Calculations on Ta4TiAl3 (space group Fmmm, no. 69) with LAK (remark: doubtful: it includes the strain energy of another functional's geometry) yield a formation energy of -0.2 eV/atom.
Calculations on K2PbGe2Te4 (space group C2/m) with SevenNet-0 (machine-learned potential) yield a formation energy of -0.5 eV/atom.
With r2SCAN+D3(BJ), we obtain for HfPt2S2Se4 (space group Cm, no. 8) a formation energy of -0.8 eV/atom.
With DFT-LDA, we obtain for CaSb2O4 (space group I4/mmm) (remark: doubtful: it includes the strain energy of another functional's geometry) a formation energy of -1.9 eV/atom.
With DFT-LDA, we obtain for AuSnSb (space group F-43m) a formation energy of -0.1 eV/atom.
Calculations on As10Te3 (space group R-3m, no. 166) with DFT-LDA (remark: doubtful: it includes the strain energy of another functional's geometry) yield a formation energy of 0.0 eV/atom.
With PET-MAD-S 1.6 (machine-learned potential), we obtain for GeSn3TeSe3 (space group Amm2, no. 38) a formation energy of -0.3 eV/atom.
Calculations on Fe7Pt (space group Pmmm, no. 47) with DFT-LDA (remark: doubtful: it includes the strain energy of another functional's geometry) yield a formation energy of 0.1 eV/atom.
Calculations on La2Pd4Pt2Si (space group C2/m, no. 12) with r2SCAN meta-GGA yield a formation energy of -1.0 eV/atom.
With WC, we obtain for Li2PbNb2O7 (space group I4/mmm, no. 139) a formation energy of -2.5 eV/atom.
With SCAN+rVV10, we obtain for SrB2O3F2 (space group P31m) a formation energy of -3.3 eV/atom.
Calculations on Pb2HgZnSe4 (space group Pmmm) with MACE-MPA-0 (machine-learned potential) yield a formation energy of -0.3 eV/atom.
With GGA-PBEsol, we obtain for Lu2TaNbN4O2 (space group Pm, no. 6) a formation energy of -1.9 eV/atom.
With r2SCAN meta-GGA, we obtain for Nb3TaO8 (space group Pmmm, no. 47) a formation energy of -2.8 eV/atom.
With HSE06 hybrid DFT, we obtain for CsCd4Bi3 (space group P4/mmm, no. 123) (remark: doubtful: it includes the strain energy of another functional's geometry) a formation energy of -0.2 eV/atom.
Calculations on Ag4AuSnSb2 (space group P-4m2, no. 115) with HSE06 hybrid DFT (remark: doubtful: it includes the strain energy of another functional's geometry) yield a formation energy of 0.1 eV/atom.
Calculations on CoPtNi2Si5 (space group P3m1) with HSE06 hybrid DFT (remark: doubtful: it includes the strain energy of another functional's geometry) yield a formation energy of -0.3 eV/atom.
Calculations on LaAlO (space group P4/nmm) with DFT-LDA (remark: doubtful: it includes the strain energy of another functional's geometry) yield a formation energy of -2.1 eV/atom.
With LAK, we obtain for Cd8S6TeSe (space group Pm, no. 6) (remark: doubtful: it includes the strain energy of another functional's geometry) a formation energy of -0.9 eV/atom.
With r2SCAN meta-GGA, we obtain for HfTiFe3As2 (space group R3m) a formation energy of -0.4 eV/atom.
With rev-vdW-DF2, we obtain for MoSn2S2Se4 (space group C2/m) a formation energy of -0.4 eV/atom.
Calculations on BaNiTe2O8 (space group R-3, no. 148) with r2SCAN meta-GGA yield a formation energy of -1.4 eV/atom.
Calculations on Ba3Ga2Ge2 (space group Immm, no. 71) with r2SCAN meta-GGA yield a formation energy of -0.7 eV/atom.
With DFT-LDA, we obtain for hexagonal cesium vanadium trichloride (remark: doubtful: it includes the strain energy of another functional's geometry) a formation energy of -1.6 eV/atom.
With TM, we obtain for Nb2W4C3N3 (space group P3m1, no. 156) a formation energy of -0.4 eV/atom.
Calculations on In2F3 (space group C2/m, no. 12) with r2SCAN meta-GGA yield a formation energy of -2.3 eV/atom.
With WC, we obtain for Zr3Hf5Si8 (space group Pm, no. 6) a formation energy of -0.9 eV/atom.
Calculations on Hf8V (space group I4/mmm, no. 139) with r2SCAN-L (remark: doubtful: it includes the strain energy of another functional's geometry) yield a formation energy of 0.2 eV/atom.
With GGA-PBEsol, we obtain for CeZnIn (space group P6_3/mmc, no. 194) a formation energy of -0.3 eV/atom.
With TPSS, we obtain for Ge4SiC5 (space group R3m, no. 160) (remark: doubtful: it includes the strain energy of another functional's geometry) a formation energy of 0.8 eV/atom.
With HSE06 hybrid DFT, we obtain for Ir2CoRuSi2 (space group P3m1, no. 156) (remark: doubtful: it includes the strain energy of another functional's geometry) a formation energy of -0.4 eV/atom.
Calculations on La2TiN2S2 (space group I4/mmm, no. 139) with r2SCAN meta-GGA yield a formation energy of -2.2 eV/atom.